First-principles data

We ran r²SCAN+D3(BJ) on C6H4BrNO in P2_1 and found that its density is 2.002 g/cm³, its mean distance to the nearest neighbour is 1.213 Å, its shortest distance from Br to its first shell of neighbours is 1.895 Å and its longest distance from Br to its first shell of neighbours is 1.895 Å.
When BaMn2Ge2 in I4/mmm (in the ferromagnetic phase) is calculated with rVV10, the net magnetic moment is 0.8 μB/atom.
We ran B3LYP on stannite Cu2ZnSiTe4 (+1.5% isotropic strain within the (110) plane) (remark: doubtful: the k-points may have missed a band edge, or a crossing of bands) and found that its computed band gap is 1.3 eV. Experimentally, unstrained Cu2ZnSiTe4 (stannite, I-42m) has a band gap of 1.47 eV (300 K, direct).
When ordered Sn0.5Si0.125Ge0.375 in R3m (-1.5% [0001] uniaxial strain) is calculated with DFT (r2SCAN), the lattice constant a is 4.321 Å, the lattice constant c is 41.91 Å, the density is 5.299 g/cm³, the mean distance to the nearest neighbour is 2.580 Å, the shortest distance from Si to its first shell of neighbours is 2.579 Å and the longest distance from Si to its first shell of neighbours is 2.590 Å.
We ran EV93 on LiScPdGe in P-43m (-0.5% isotropic strain within the (111) plane) (remark: doubtful: the cells may differ in a second way, such as a distortion that only some of them made, so their differences needn't come from the stated change) and found that its density of states within about 0.4 eV of the Fermi level is 0.459 states/eV per atom.
When Mg3WPt12 in P4/mmm is calculated with SevenNet-l3i5 (machine-learned potential), the bulk modulus is 213 GPa.
When Ga2SeSTe in Cc (under +4.5% shear between [010] and [001]) is calculated with B1WC, the computed band gap is 2.7 eV.
We ran DFT (PBEsol) on Zr2PdMn3Al2 in P3m1 (biaxially strained by +1.6% in the (10-10) plane, cell otherwise fixed) and found that its mean distance to the nearest neighbour is 2.571 Å, its shortest distance from Pd to its first shell of neighbours is 2.555 Å and its longest distance from Pd to its first shell of neighbours is 2.886 Å.